Simulation summary

Q: What does EAM (force field) give for Co$_{5}$Cu$_{2}$ [Immm, No. 71]?
A: The atomic volume is 11.3 Å^3/atom.

Q: What does MACE-MPA-0 (machine-learned potential) give for BaAg$_{2}$SiS$_{3}$Se [P2$_{1}$, No. 4]?
A: The atomic volume is 24.5 Å^3/atom.

Q: What does PET-OMat-S (machine-learned potential) give for Sc5SiTe4 [I4/m]?
A: The atomic volume is 24.8 Å^3/atom.

Task: estimate the HSE06 result for Sc$_{8}$AsP$_{3}$S$_{4}$ [R$\bar{3}$m, No. 166].
Answer: atomic volume 18.3 Å^3/atom

Task: estimate the r²SCAN result for ordered Ba$_{1.5}$Ca$_{0.5}$HfO$_{4}$ [P$\bar{3}$m1, No. 164].
Answer: atomic volume 17.9 Å^3/atom

Task: estimate the PET-MAD-S 1.6 (machine-learned potential) result for La$_{2}$GaAl$_{2}$Ge [P$\bar{6}$m2, No. 187].
Answer: atomic volume 24.0 Å^3/atom

Task: estimate the HSE06 result for WRhNi$_{2}$ [P4/mmm, No. 123].
Answer: atomic volume 12.4 Å^3/atom

Task: estimate the PBEsol result for FeCo$_{3}$Ni$_{3}$ [Cm, No. 8].
Answer: atomic volume 10.5 Å^3/atom

Task: estimate the r²SCAN result for BaYCrNiO$_{5}$ [P4mm, No. 99].
Answer: atomic volume 12.6 Å^3/atom

Q: What does PBEsol give for Ti$_{2}$Co$_{3}$Ni$_{2}$Al$_{3}$ [P4mm, No. 99] (+3% uniaxial strain along [100])?
A: The atomic volume is 12.1 Å^3/atom.

Q: What does r²SCAN+D3(BJ) give for CSe$_{2}$ (carbon diselenide) [P4$_{2}$/mnm, No. 136]?
A: The atomic volume is 30.9 Å^3/atom.

Q: What does OFR2 give for TiAgAl$_{3}$ [P3m1, No. 156] (at 10 GPa)?
A: The atomic volume is 16.3 Å^3/atom.